formula & symmetry & case & theory & result \\
\hline
In2AlAsSb2 & #44 & (010) face, 13.2 Å film & DFT (r2SCAN) & mean distance to the nearest neighbour 2.636 Å; distance between the film's outermost nuclei 11.50 Å; shortest distance between two atoms 2.562 Å \\
IrPtO4 & #65 & Cl_O center (next to 1 Ir and 2 Pt), 1 in 16 & SevenNet-l3i5 (machine-learned potential) & substitution energy 2.56 eV \\